* La6Sb2Bi3As (space group C2, #5): DFT (r2SCAN) average bond length from As to its 6 closest atoms 3.177 Å, average bond length from Bi to its 6 closest atoms 3.309 Å
* Mg2Hf2As3P (space group Pm, #6): DFT (r2SCAN) average bond length from As to its 6 closest atoms 2.729 Å, average bond length from P to its 6 closest atoms 2.685 Å
* Ag2BiAsO6 (space group C2, #5): DFT (r2SCAN) average bond length from As to its 6 closest atoms 1.861 Å, average bond length from Bi to its 6 closest atoms 2.122 Å
* Y6AsPS4 (space group C2/m, #12): DFT (r2SCAN) average bond length from As to its 6 closest atoms 2.828 Å, average bond length from P to its 6 closest atoms 2.777 Å
* La3AsPSe (space group C2/c, #15): DFT (r2SCAN) average bond length from As to its 6 closest atoms 3.060 Å, average bond length from P to its 6 closest atoms 3.024 Å
* Te4SbAs3I4 (space group Cm, #8): r2SCAN+D3(BJ) average bond length from As to its 6 closest atoms 2.966 Å, average bond length from Sb to its 6 closest atoms 3.038 Å